| Formula | Symmetry | Case | Theory | Computed E_gap [eV] |
|---|---|---|---|---|
| distrontium germanide | Fm-3m | - | HSE06 hybrid DFT | 0.8 |
| CdSnSe2 | P63mc | at the lattice parameters of SnZnSe2 | r2SCAN+rVV10 | 0.4 |
| ZnCa3O4 | Cmmm | - | mTASK | 5.0 |
| La4SnSe2S | I4/mmm | - | HSE06 hybrid DFT | 0.0 |
| PtIrNiNb | Pmmm | - | HISS | 0.0 |
| Rb4HI3 | Pm-3m | - | HSE06 hybrid DFT | 3.6 |
| OsScLa | P4/nmm | - | HSE06 hybrid DFT | 0.0 |
| Mg4Se3O | P-43m | - | HSE06 hybrid DFT | 2.0 |